DFT results

Task: estimate the r2SCAN with half a core hole result for an O atom (neighbours Ga at 1.91 Å (which has 4 O), Zn at 1.96 Å (4 O), Zn at 2.04 Å (4 O), Zn at 2.07 Å (4 O); 2.21 Å from the defect) at an O vacancy (charge +2; the missing O was bonded to 2 Ga and 2 Zn; nearest metals Ga at 2.1 Å, Zn at 2.2 Å, Zn at 2.4 Å, Ga at 2.4 Å and Zn at 3.2 Å) in amorphous In-Ga-Zn oxide (In:Ga:Zn = 2:1:3) (remark: such values missed their lab check; a learned potential made the glass).
Answer: O K-edge absorption onset shift relative to the same atom without the defect 0.16 eV and shift of the intensity-weighted mean energy of the O K-edge absorption vs. the same atom with the defect absent 0.11 eV

Task: estimate the r2SCAN with a full core hole result for an O atom (of a hydroxyl; neighbours Ga at 2.05 Å (which has 6 O), In at 2.26 Å (5 O), In at 2.34 Å (6 O); H at 0.991 Å; 0.99 Å from the defect) at interstitial H (charge +1; as a hydroxyl; nearest metals Ga at 2.7 Å, In at 2.7 Å, In at 2.8 Å, In at 2.9 Å and In at 3.0 Å) in amorphous In-Ga-Zn-O (In:Ga:Zn = 4:1:1) (remark: such values missed their lab check; a learned potential made the glass; includes a lasting rearrangement of the glass).
Answer: O K-edge absorption onset shift relative to the same atom without the defect 1.89 eV and shift of the intensity-weighted mean energy of the O K-edge absorption vs. the same atom with the defect absent 0.98 eV

Task: estimate the LAK with a full core hole on r2SCAN geometries result for an O atom (neighbours Ga at 1.86 Å (which has 3 O), Zn at 1.99 Å (4 O), In at 2.09 Å (5 O); 2.78 Å from the defect) at an O vacancy (charge 0; the missing O was bonded to 2 Ga and 1 Zn; nearest metals Ga at 1.3 Å, Ga at 1.5 Å, Zn at 3.1 Å, Ga at 3.9 Å and In at 3.9 Å) in amorphous InGaZnO4 of low density (5.24 g/cm³) (remark: such values missed their lab check; a learned potential made the glass).
Answer: O K-edge absorption onset shift relative to the same atom without the defect -0.43 eV and shift of the intensity-weighted mean energy of the O K-edge absorption vs. the same atom with the defect absent -0.08 eV

Task: estimate the r2SCAN with a full core hole result for an O atom (neighbours Ga at 1.83 Å (which has 4 O), Ga at 1.90 Å (4 O), Zn at 1.98 Å (4 O); 3.75 Å from the defect) at an O vacancy (charge 0; the missing O was bonded to 2 Ga and 2 Zn; nearest metals Ga at 1.2 Å, Ga at 1.6 Å, Zn at 2.4 Å, Zn at 2.4 Å and Zn at 3.4 Å) in amorphous Ga-Zn oxide (Ga:Zn = 1:1) (remark: such values missed their lab check; a learned potential made the glass).
Answer: O K-edge absorption onset shift relative to the same atom without the defect -0.28 eV and shift of the intensity-weighted mean energy of the O K-edge absorption vs. the same atom with the defect absent 0.56 eV

Q: What does r2SCAN with a full core hole give for an O atom (neighbours Zn at 1.97 Å (which has 4 O), In at 2.02 Å (5 O), Zn at 2.04 Å (5 O); 3.74 Å from the defect) at an O vacancy (charge 0; the missing O was bonded to 1 In and 3 Zn; nearest metals Zn at 1.9 Å, In at 2.2 Å, Zn at 2.3 Å, Zn at 2.3 Å and In at 3.3 Å) in amorphous In-Zn mixed oxide with a molar In-to-Zn ratio of 2:1 (remark: such values missed their lab check; a learned potential made the glass; includes a lasting rearrangement of the glass)?
A: The O K-edge absorption onset shift relative to the same atom without the defect is -0.60 eV and the shift of the intensity-weighted mean energy of the O K-edge absorption vs. the same atom with the defect absent is -0.15 eV.

Task: estimate the LAK with a full core hole on r2SCAN geometries result for an O atom (neighbours Ga at 1.85 Å (which has 4 O), Ga at 1.91 Å (4 O), In at 2.29 Å (5 O); 1.82 Å from the defect) at an O vacancy (charge +2; the missing O was bonded to 1 In, 2 Ga and 1 Zn; nearest metals Ga at 1.9 Å, Ga at 2.2 Å, Zn at 2.3 Å, In at 2.7 Å and Ga at 3.0 Å) in amorphous In-Ga-Zn oxide (In:Ga:Zn = 2:3:1) (remark: such values missed their lab check; a learned potential made the glass).
Answer: O K-edge absorption onset shift relative to the same atom without the defect 0.11 eV and shift of the intensity-weighted mean energy of the O K-edge absorption vs. the same atom with the defect absent -0.15 eV

Task: estimate the r2SCAN with half a core hole result for an O atom (of a hydroxyl; neighbours Ga at 1.93 Å (which has 5 O), Ga at 1.94 Å (4 O); H at 0.970 Å; 0.97 Å from the defect) at interstitial H (charge +1; as a hydroxyl; nearest metals Ga at 2.5 Å, Ga at 2.5 Å, Zn at 2.9 Å, In at 3.0 Å and In at 3.9 Å) in amorphous In-Ga-Zn-O (In:Ga:Zn = 1:2:1) (remark: such values missed their lab check; a learned potential made the glass).
Answer: O K-edge absorption onset shift relative to the same atom without the defect 2.37 eV and shift of the intensity-weighted mean energy of the O K-edge absorption vs. the same atom with the defect absent 1.36 eV

Task: estimate the r2SCAN with a full core hole result for an O atom (neighbours Ga at 1.89 Å (which has 3 O), Zn at 1.93 Å (4 O), In at 2.11 Å (5 O); 3.18 Å from the defect) at an O vacancy (charge 0; the missing O was bonded to 2 In, 1 Ga and 1 Zn; nearest metals Zn at 1.7 Å, Ga at 1.7 Å, In at 2.6 Å, In at 3.0 Å and In at 3.7 Å) in amorphous In-Ga-Zn-O (In:Ga:Zn = 3:2:1) (remark: such values missed their lab check; a learned potential made the glass).
Answer: O K-edge absorption onset shift relative to the same atom without the defect -0.45 eV and shift of the intensity-weighted mean energy of the O K-edge absorption vs. the same atom with the defect absent 0.09 eV

Q: What does LAK with a full core hole on r2SCAN geometries give for an O atom (neighbours Ga at 1.90 Å (which has 4 O), Ga at 1.91 Å (4 O), Zn at 1.95 Å (4 O), Zn at 2.27 Å (4 O); 1.59 Å from the defect) at an O vacancy (charge +2; the missing O was bonded to 1 In, 1 Ga and 2 Zn; nearest metals Zn at 2.1 Å, Zn at 2.3 Å, Ga at 2.3 Å, In at 2.6 Å and Ga at 2.9 Å) in amorphous In-Ga-Zn-O (In:Ga:Zn = 1:1:4) (remark: such values missed their lab check; a learned potential made the glass)?
A: The O K-edge absorption onset shift relative to the same atom without the defect is 0.41 eV and the shift of the intensity-weighted mean energy of the O K-edge absorption vs. the same atom with the defect absent is -0.39 eV.

Task: estimate the r2SCAN with half a core hole result for an O atom (neighbours Ga at 2.04 Å (which has 5 O), Zn at 2.06 Å (4 O), In at 2.11 Å (4 O), In at 2.26 Å (6 O); 2.77 Å from the defect) at an O vacancy (charge +2; the missing O was bonded to 1 In, 1 Ga and 1 Zn; nearest metals In at 2.3 Å, Zn at 2.7 Å, Zn at 2.7 Å, Ga at 3.2 Å and Ga at 3.4 Å) in amorphous In-Ga-Zn-O (In:Ga:Zn = 4:2:3) (remark: such values missed their lab check; a learned potential made the glass; includes a lasting rearrangement of the glass).
Answer: O K-edge absorption onset shift relative to the same atom without the defect -1.12 eV and shift of the intensity-weighted mean energy of the O K-edge absorption vs. the same atom with the defect absent -0.32 eV

Task: estimate the LAK with a full core hole on r2SCAN geometries result for an O atom (of a hydroxyl; neighbours Zn at 1.96 Å (which has 4 O), Zn at 2.06 Å (4 O), In at 2.22 Å (6 O); H at 0.984 Å; 0.98 Å from the defect) at interstitial H (charge +1; as a hydroxyl; nearest metals Zn at 2.4 Å, Zn at 2.4 Å, In at 2.7 Å, In at 2.9 Å and Ga at 3.0 Å) in amorphous In-Ga-Zn oxide (In:Ga:Zn = 3:1:1) (remark: such values missed their lab check; a learned potential made the glass).
Answer: O K-edge absorption onset shift relative to the same atom without the defect 2.11 eV and shift of the intensity-weighted mean energy of the O K-edge absorption vs. the same atom with the defect absent 1.06 eV

Q: What does r2SCAN with half a core hole give for an O atom (neighbours Ga at 1.84 Å (which has 3 O), Zn at 1.86 Å (3 O), Zn at 1.93 Å (4 O); 2.34 Å from the defect) at an O vacancy (charge 0; the missing O was bonded to 2 Ga and 1 Zn; nearest metals Ga at 1.5 Å, Ga at 1.6 Å, Zn at 2.4 Å, Zn at 3.1 Å and Ga at 3.2 Å) in amorphous Ga-Zn mixed oxide with a molar Ga-to-Zn ratio of 2:1 (remark: such values missed their lab check; a learned potential made the glass)?
A: The O K-edge absorption onset shift relative to the same atom without the defect is -0.32 eV and the shift of the intensity-weighted mean energy of the O K-edge absorption vs. the same atom with the defect absent is -0.14 eV.

Task: estimate the LAK with a full core hole on r2SCAN geometries result for an O atom (neighbours Zn at 2.00 Å (which has 4 O), In at 2.12 Å (5 O), In at 2.17 Å (5 O), In at 2.42 Å (6 O); 2.68 Å from the defect) at an O vacancy (charge +2; the missing O was bonded to 2 In and 2 Zn; nearest metals Zn at 2.2 Å, Zn at 2.7 Å, In at 2.8 Å, In at 3.0 Å and Zn at 3.1 Å) in amorphous In-Zn mixed oxide with a molar In-to-Zn ratio of 1:2 (remark: such values missed their lab check; a learned potential made the glass).
Answer: O K-edge absorption onset shift relative to the same atom without the defect 0.00 eV and shift of the intensity-weighted mean energy of the O K-edge absorption vs. the same atom with the defect absent 0.08 eV

Task: estimate the r2SCAN with half a core hole result for an O atom (neighbours Ga at 1.88 Å (which has 5 O), Ga at 2.02 Å (6 O), In at 2.17 Å (6 O), In at 2.33 Å (6 O); 2.68 Å from the defect) at an O vacancy (charge +2; the missing O was bonded to 1 In and 2 Ga; nearest metals Ga at 2.1 Å, In at 2.1 Å, Ga at 2.2 Å, Ga at 2.6 Å and Ga at 3.4 Å) in amorphous In-Ga mixed oxide with a molar In-to-Ga ratio of 1:2 (remark: such values missed their lab check; a learned potential made the glass; includes a lasting rearrangement of the glass).
Answer: O K-edge absorption onset shift relative to the same atom without the defect -0.10 eV and shift of the intensity-weighted mean energy of the O K-edge absorption vs. the same atom with the defect absent -0.48 eV

Q: What does r2SCAN with a full core hole give for an O atom (neighbours Ga at 1.85 Å (which has 4 O), Ga at 1.88 Å (4 O), Ga at 1.97 Å (4 O); 2.48 Å from the defect) at an O vacancy (charge +2; the missing O was bonded to 4 Ga; nearest metals Ga at 2.1 Å, Ga at 2.3 Å, Ga at 2.4 Å, Ga at 2.7 Å and Ga at 3.1 Å) in amorphous In-Ga mixed oxide with a molar In-to-Ga ratio of 1:5 (remark: such values missed their lab check; a learned potential made the glass; includes a lasting rearrangement of the glass)?
A: The O K-edge absorption onset shift relative to the same atom without the defect is -0.11 eV and the shift of the intensity-weighted mean energy of the O K-edge absorption vs. the same atom with the defect absent is -0.28 eV.

Q: What does r2SCAN with half a core hole give for an O atom (of a hydroxyl; neighbours Zn at 1.91 Å (which has 4 O), Zn at 1.96 Å (4 O); H at 0.984 Å; 0.98 Å from the defect) at interstitial H (charge +1; as a hydroxyl; nearest metals Zn at 2.3 Å, Zn at 2.4 Å, Ga at 2.5 Å, Zn at 2.8 Å and Zn at 3.0 Å) in amorphous Ga-Zn mixed oxide with a molar Ga-to-Zn ratio of 1:2 (remark: such values missed their lab check; a learned potential made the glass)?
A: The O K-edge absorption onset shift relative to the same atom without the defect is 1.94 eV and the shift of the intensity-weighted mean energy of the O K-edge absorption vs. the same atom with the defect absent is 1.67 eV.